compound; theory; net moment [μB per atom]
infinite-layer FeSrO2; r²SCAN+U+rVV10; 0.00